[r2SCAN] α-yttrium trialuminide: adsorption energy E_ads of F at the r2SCAN level = -2.06 eV